Computed values

| formula | case | theory | remark | ¹⁷O quadrupole coupling constant (C_Q) [MHz] |
|---|---|---|---|---|
| amorphous InGaZnO4 of low density (5.24 g/cm³) | O atom (bonded to 2 In, 1 Ga and 1 Zn; 2.73 Å from the defect) at an O vacancy holding one H (charge -1; as H on metal; the missing O was bonded to 1 In, 2 Ga and 1 Zn; nearest metals Zn at 1.6 Å, In at 2.0 Å, Ga at 2.3 Å, In at 3.2 Å and Ga at 3.4 Å) | HSE06 on r2SCAN geometries | such values missed their lab check; a learned potential made the glass; it may ionize in a larger cell; metals trap two of the electrons, and in HSE06 such forms are almost never as stable as charge +1 | 2.89 |